First-principles data

| crystal | symmetry | method | result |
|---|---|---|---|
| MnO₁₂Sc₆ | R3̄ | r²SCAN+U shifted to the HSE06 gap | refractive index at 589 nm (across c) 3.21; refractive index at 589 nm (along c) 2.72 |
| O₅Sr₂Te | Cmcm | r²SCAN shifted to the HSE06 gap | refractive index at 589 nm (along a) 1.79; refractive index at 589 nm (along b) 1.78; refractive index at 589 nm (along c) 1.78 |
| NaTl3Cu4Te2O12 | C2/m | r²SCAN shifted to the HSE06 gap | refractive index at 589 nm (at 4° from a) 2.06; refractive index at 589 nm (along b) 2.19; refractive index at 589 nm (nearly perpendicular to the ab plane) 2.30 |
| K₂S₆Sc₂U | C2/m | r²SCAN+rVV10 shifted to the HSE06 gap | refractive index at 589 nm (perpendicular to the ab plane) 2.08; refractive index at 589 nm (at 32° from a) 2.33; refractive index at 589 nm (at 32° from b) 2.35 |